When Rh2TaIn in I4/mmm is calculated with r2SCAN meta-GGA, the volume-normalized absorption cross section of a small nanosphere in water (400–700 nm) is 8.7 μm²/μm³ and the volume-normalized absorption cross section of a small nanosphere in water (700–1350 nm) is 4.2 μm²/μm³.
When Hf6In2N in Fm-3m is calculated with r2SCAN meta-GGA, the imaginary dielectric function ε2 (interband only) at 0.5 eV is 52, the imaginary dielectric function ε2 (interband only) at 0.75 eV is 61, the imaginary dielectric function ε2 (interband only) at 1 eV is 36, the imaginary dielectric function ε2 (interband only) at 1.25 eV is 27, the imaginary dielectric function ε2 (interband only) at 1.5 eV is 31 and the imaginary dielectric function ε2 (interband only) at 2 eV is 17.
We ran r2SCAN meta-GGA on Ca3Pd5In6 in Pmmn and found that its Pd 4d orbital occupancy per atom is 9.4, its DOS-weighted average of E − EF over occupied Pd 4d states is -3.05 eV, its In 5s orbital occupancy per atom is 1.2, its DOS-weighted average of E − EF over occupied In 5s states is -5.76 eV, its In 5p orbital occupancy per atom is 2.3 and its DOS-weighted average of E − EF over occupied In 5p states is -2.71 eV.
We ran r2SCAN meta-GGA on MgRuSn in Imma and found that its mean atoms-in-molecules (AIM) basin volume for Mg is 6.8 Å³, its mean atoms-in-molecules (AIM) basin volume for Ru is 26.7 Å³ and its mean atoms-in-molecules (AIM) basin volume for Sn is 26.9 Å³.
When NaCrCl4 in C2/c is calculated with r2SCAN+U+rVV10, the saturation magnetization is 0.25 T.
When K3PaBr6 in P21/c is calculated with r2SCAN+rVV10, the minimum Pa–Br interatomic distance is 2.93 Å and the minimum K–Br interatomic distance is 3.16 Å.
When Tl2Ce2PaS6 in C2/m is calculated with r2SCAN+rVV10, the mh* (2° from a) is 8.2 m0 and the hole effective mass along the b axis is 8.6 m0.
We ran r2SCAN+rVV10 on AgGaI3Br in P1 and found that its electron density-of-states effective mass is 1.3 m0, its effective density of states in the conduction band at 300 K is 3.6e+19 cm⁻³, its energy difference between the first and second conduction bands is 1.33 eV, its effective mass of a hole (m*h) is 1.6 m0, its valence-band density-of-states effective mass is 2.4 m0 and its effective DOS Nv (T = 300 K) is 9.1e+19 cm⁻³.